{"compound": "tetragonal ordered In0.5Al0.5P", "space_group": "P-4m2", "system": "Si dopant on an In site (SiIn)", "method": "r2SCAN", "nearest-neighbour Si–P distance, charge state +1 [Å]": 2.30, "silicon displacement from the lattice site in the +1 charge state [Å]": 0.01}